## Pt5SnBi in I4/mmm
r²SCAN results
formation enthalpy: -0.3 eV per atom

## SrZnPF in P4/nmm, tetragonal
r²SCAN results
formation enthalpy: -2.1 eV per atom

## Ca9Sn7Se16 in Pm-3n
r2SCAN+rVV10 results
formation enthalpy: -1.5 eV per atom

## LiNbO3-type ZnSnO3 in R3c
HSE06 results
formation enthalpy: -1.6 eV per atom

## La17ScZn18Si18 in P-6m2, hexagonal
r²SCAN results
formation enthalpy: -0.7 eV per atom

## BiMg2AlO6 in R3, rhombohedral
HSE06 results
formation enthalpy: -2.2 eV per atom

## NaSr3Hf2Ta3N10 in C2, monoclinic
r²SCAN results
formation enthalpy: -1.4 eV per atom

## Ti2TaB6 in P6/mmm, hexagonal
r²SCAN results
formation enthalpy: -1.0 eV per atom

## Sr39CaLaCu15O64 in P1, triclinic
r2SCAN+U results
formation enthalpy: -2.3 eV per atom

## Na2LiBa4AgTe4F4 in P222, orthorhombic
r2SCAN+rVV10 results
formation enthalpy: -2.5 eV per atom

## BaMg2N2 in P-3m1, trigonal
r2SCAN+rVV10 results
formation enthalpy: -0.8 eV per atom

## NbIr3Ga2 in C2/m, monoclinic
PBEsol results
formation enthalpy: -0.4 eV per atom

## Sr2Cd(PO4)2 in R-3m
r²SCAN results
formation enthalpy: -2.8 eV per atom

## CsGa(SeO4)2 in C2/m, monoclinic
r2SCAN+rVV10 results
formation enthalpy: -1.3 eV per atom

## ReGe2 in I4/mmm, tetragonal
r²SCAN results
formation enthalpy: 0.3 eV per atom
experiment: ReGe2 (phase not stated): formation enthalpy -8.37 kJ/mol (vapor-tension measurements)

## Li18CaMg2Hf6Zr6N24 in C2/m
r²SCAN results
formation enthalpy: -1.4 eV per atom

## Sc4Ir3Hg2 in I4/mmm, tetragonal
r²SCAN results
formation enthalpy: -0.9 eV per atom

## Cu2NiSn3S8 in R-3m, rhombohedral
r2SCAN+rVV10 results
formation enthalpy: -0.5 eV per atom

## Bi23CuAl8O48 in P1, triclinic
r2SCANh results
formation enthalpy: -1.7 eV per atom

## CsPd12Ag3S2 in P-3, trigonal
r²SCAN results
formation enthalpy: -0.2 eV per atom

## Y3SnC in Pm-3m
r2SCAN+rVV10 results
formation enthalpy: -0.8 eV per atom

## Pt2CuAl in I4/mmm, tetragonal
r²SCAN results
formation enthalpy: -0.8 eV per atom

## NiRh3O8 in P2, monoclinic
r²SCAN results
formation enthalpy: -0.9 eV per atom

## Ba3SiO in P63cm, hexagonal
HSE06 results
formation enthalpy: -1.2 eV per atom

## RuB in I41md
r²SCAN results
formation enthalpy: -0.3 eV per atom

## Fe2NiGa inverse Heusler alloy
r²SCAN results
formation enthalpy: -0.2 eV per atom

## Sr3ZnTe4 in P-421c, tetragonal
HSE06 results
formation enthalpy: -1.5 eV per atom

## LiVO2 in Cm
r2SCAN+rVV10 results
formation enthalpy: -2.6 eV per atom

## Zn3Al2Ge3P8 in I-43m, cubic
r2SCAN+rVV10 results
formation enthalpy: -0.3 eV per atom

## Y3Si6N11 in P4bm, tetragonal
HSE06 results
formation enthalpy: -1.4 eV per atom

## double perovskite LiLa2RuO6
HSE06 results
formation enthalpy: -2.5 eV per atom

## ZrAu4Al2 in I4/mmm, tetragonal
r²SCAN results
formation enthalpy: -0.4 eV per atom